Simulation summary

1. Rb1 S2 Y1 (space group R$\bar{3}$m), under biaxial strain of +1.6% in the (0001) plane: SevenNet-l3i5 (machine-learned potential) total energy per atom referenced to zero strain 3.738 meV per atom, half-trace of the in-plane stress tensor (compression negative) 1.327 GPa
2. zinc-blende gallium monoarsenide, under biaxial strain of -3% in the (111) plane: MS2 total energy per atom referenced to zero strain 23.72 meV per atom, half-trace of the in-plane stress tensor (compression negative) -6.090 GPa